1. orthorhombic HfTi3 (1 0 0) surface [Imm2], slab thickness = 9.0 Å: DFT-PBEsol vacuum work function 3.31 eV
2. hexagonal Sr2Y2CP2 [P-6m2]: DFT (LDA) electronic density of states near the Fermi level (within about 0.4 eV) 0.299 states/eV per atom
3. B1 TiC: BLYP formation enthalpy -0.97 eV/atom [experimental value: formation enthalpy -44.1 kcal/mol (298 K)]
4. α-cristobalite SiO2, B_Si center, 1 out of 8: HSE06@PBE computed max. energy gap near E_F 6.380 eV, computed HOMO-LUMO gap 0.931 eV, total spin magnetic moment of the cell 1 μ_B, max. atomic spin moment m_s 0.139 μ_B [experimental value: undoped SiO2 (quartz, P3121): band gap 9.0 eV (approximate)]
5. CaZn2AsSb [P3m1], (11-20) surface, 8.5 Å film: DFT-PBEsol electron affinity 3.37 eV
6. TiMo3Te8 [Pm], sheet, 2 layers: r²SCAN+rVV10 electronic density of states near the Fermi level (within about 0.2 eV) 0.374 states/eV per atom
7. TiAu4 [C2/m], Nb substituting for Ti, 1 in 6: DFT-PBE (remark: doubtful) electronic density of states near the Fermi level (within about 0.4 eV) 0.578 states/eV per atom
8. orthorhombic TiVCo2Si2 [Pmn21]: MACE-MPA-0 (machine-learned potential) K_0 192 GPa
9. SnSiGe2 [R3m], (11-20) surface, 6.2 Å film, hydrogen-capped: PBE+D3 ionization potential (IP) 4.70 eV
10. cubic PbCl2 (1 1 0) surface [Fm-3m], slab thickness = 4.9 Å: LDA (VWN) (remark: doubtful: it includes the strain energy of another functional's geometry) surface formation energy 0.21 J/m^2
11. half-Heusler MgCuSn, neutral V_Sn center, 24-atom simulation cell, with respect to the elemental phases: revTPSS (remark: doubtful: it includes the strain energy of another functional's geometry) ΔE_f 2.58 eV
12. tetragonal Ga3SbS4 [I4/mmm]: DFT-PBE formation enthalpy -0.29 eV/atom
13. tetragonal LiCuO (1 1 0) surface [I4/mmm], slab thickness = 6.0 Å: RPBE computed lowest direct band-gap energy E_dir 1.840 eV
14. Y4HfZr3O14 [R-3m]: SevenNet-l3i5 (machine-learned potential) K_0 166 GPa
15. HgZn5Te6 [Cm], (010) surface, 19.5 Å film: DFT-PBEsol surface formation energy 0.33 J/m^2
16. In5P2As2Sb [I-4m2], (100) surface, 4.3 Å film: DFT-PBE electron affinity 3.37 eV
17. tetragonal Co2NiAl (1 0 0) surface [I4/mmm], slab thickness = 7.0 Å: SevenNet-l3i5 (machine-learned potential) surface formation energy 2.10 J/m^2
18. monoclinic Al2B3P5 (0 1 0) surface [Cm], slab thickness = 6.8 Å: HSE06@PBE computed energy band gap 1.49 eV
19. theta-Al2Cu [I4/mcm], (101) surface, 3.8 Å film: DFT-PBEsol electronic density of states near the Fermi level (within about 0.2 eV) 0.526 states/eV per atom
20. tetragonal Ti2CN (1 1 0) surface [P4/mmm], slab thickness = 12.9 Å: DFT (r2SCAN) vacuum work function 3.48 eV
21. orthorhombic FeB (0 0 1) surface [Cmcm], slab thickness = 8.9 Å: DFT-PBEsol vacuum work function 5.14 eV [experimental value: FeB (Pnma): work function 3.6 eV]
22. Bi3AlO6 [R3], Sn substituting for Bi (site 3 of 3), 1 in 9: revPBE total spin magnetic moment of the cell 1 μ_B, max. atomic spin moment m_s 0.426 μ_B
23. calcite-type GaBO3 [R-3c], neutral O vacancy, 40-atom cell: DFT-PBEsol average outward movement of the atoms coordinating the defect site -0.107 Å, maximum host-atom displacement Δr_max 0.424 Å
24. cubic TiTaRe2 (1 1 0) surface [Fm-3m], slab thickness = 4.5 Å: DFT (r2SCAN) computed energy band gap 0.00 eV